the gas-phase protolysis Ru(EtCp)(dmpd) + HCl → Ru(dmpd)Cl + EtCpH (EtCpH: 1-ethylcyclopentadiene, dmpd: 2,4-dimethylpentadienyl) was studied in ωB97X-D3(BJ), where its 298 K reaction entropy at 1 bar equals 63.0 J/(mol K) and its ΣZPE(products) − ΣZPE(reactants) equals 6.5 kJ/mol.

Within ωB97X-D3(BJ), the gas-phase protolysis Rh(C2H4)2(acac) + HCl → Rh(C2H4)2Cl + Hacac (Hacac: acetylacetone (enol), acac: acetylacetonate) is found to have a 298 K reaction entropy at 1 bar of 56.1 J/(mol K) and a ΣZPE(products) − ΣZPE(reactants) of 9.2 kJ/mol.

Within ωB97X-D3(BJ), the gas-phase protolysis Ir(MeCp)(chd) + HCOOH → Ir(HCOO)(chd) + MeCpH (MeCpH: 1-methylcyclopentadiene, chd: 1,3-cyclohexadiene) is found to have a 298 K reaction entropy at 1 bar of 19.5 J/(mol K) and a ΣZPE(products) − ΣZPE(reactants) of -3.2 kJ/mol.

Within ωB97X-D3(BJ), the gas-phase reaction HF + cyclo[OSiH2OSiH2OSiH2] → HOSiH2OSiH2OSiH2F (second reactant: a molecular model of a siloxane ring of three Si; surface modeled: silica) is found to have a 298 K reaction entropy at 1 bar of -98.3 J/(mol K) and a ΣZPE(products) − ΣZPE(reactants) of 8.0 kJ/mol.